Simulation summary

low cristobalite (silica), T/K = 300; r2SCAN; intragrain lattice thermal conductivity along a for a grain size of 100 nm: 6.8 W/m·K; b-axis κph within one 100 nm crystallite: 6.8 W/m·K; intragranular κ_lat along the c axis (grain size 100 nm): 7.4 W/m·K
huntite CaMg₃(CO₃)₄, T/K = 300; r2SCAN; intragrain lattice thermal conductivity along a for a grain size of 100 nm: 3.5 W/m·K; b-axis κph within one 100 nm crystallite: 3.5 W/m·K; intragranular κ_lat along the c axis (grain size 100 nm): 4.2 W/m·K
MnV₄O₁₂ (space group C2), T/K = 300; r2SCAN+U; intragrain lattice thermal conductivity along a for a grain size of 100 nm: 1.2 W/m·K; intragranular κ_lat along the c axis (grain size 100 nm): 1.7 W/m·K
In₂(CN₂)₃ (space group R-3c), T/K = 300; r2SCAN; intragranular κ_lat along the c axis (grain size 100 nm): 6.0 W/m·K